tetragonal Pd2SrSiP [#107]
functional: r²SCAN
theoretical density: 6.643 g cm⁻³
average nearest-neighbor distance ⟨dNN⟩: 2.554 Å
lattice parameter a: 4.260 Å
lattice parameter c: 9.904 Å
average Si-site bond length (5 nearest neighbors): 2.439 Å

rhombohedral ordered ZnS0.75Se0.25 [#160]
functional: r²SCAN
theoretical density: 4.458 g cm⁻³
average nearest-neighbor distance ⟨dNN⟩: 2.345 Å
lattice parameter a: 3.859 Å
lattice parameter c: 37.84 Å
average Zn-site bond length (4 nearest neighbors): 2.364 Å